Simulation summary

Calculations on the reaction Si-C + HBr → Si-Br + H-C of one molecule with one Si-C bond in carbon-bridged OSG (SiCOH) with bridging CH2:O = 1:3 (model Si32C16O48H32) (product formed by breaking one 1.87 Å Si-C bond singled out for a low TS, attacked Si center bearing 2 O and 2 C, outgoing C attached to 2 H and 2 Si with its other bonds 109°, 110° and 111° from the one that breaks) with r2SCAN+rVV10 (remark: the glass is a bond-switching model) yield a Bader charge on Si at the site of attack of 3.00 e, a leaving C Bader charge of -0.73 e, a Bader charge of the molecule-derived Br of -0.71 e and a QTAIM charge of the transferred H atom of 0.03 e.
With r2SCAN+rVV10, we obtain for the reaction Si-O + NH3 → Si-NH2 + H-O of one molecule with one Si-O bond in amorphous SiO2 of low density (at one 1.63 Å bond picked as typical, with the attacked Si bonded to 4 O, and the leaving O to 2 Si at an angle of 127° to the bond, before the molecule comes) (remark: the glass is a bond-switching model) a Bader charge on Si at the site of attack of 3.26 e and a leaving O Bader charge of -1.62 e.
Calculations on the reaction Si-O + HBr → Si-Br + H-O of one molecule with one Si-O bond in a-SiOCN containing 11 at.% H (Si40O40N18C10H14 cell) (in the product structure for one 1.63 Å bond of the attacked SiO4 unit, selected for low transition-state energy, the leaving O bridging 2 Si at an angle of 156°) with r2SCAN+rVV10 (remark: the glass is a bond-switching model) yield a Bader charge on Si at the site of attack of 3.10 e, a leaving O Bader charge of -1.49 e, a Bader charge of the molecule-derived Br of -0.67 e and a QTAIM charge of the transferred H atom of 0.68 e.
With r2SCAN+rVV10, we obtain for the reaction Si-H + CH3OH → Si-OCH3 + H2 of one molecule with one Si-H bond in hydrogenated amorphous silicon, with 10% H (modelled as H12Si108) (at one 1.5 Å bond picked for a low transition state, with the attacked Si bonded to H at 1.50, Si at 2.35, Si at 2.45 and Si at 2.49 Å, and the leaving H to 1 Si, at the transition state) (remark: a learned potential made the glass; other bonds change too) a Bader charge on Si at the site of attack of 0.35 e, a leaving H Bader charge of -0.63 e, a Bader charge of the molecule-derived O of -1.30 e and a QTAIM charge of the transferred H atom of 0.59 e.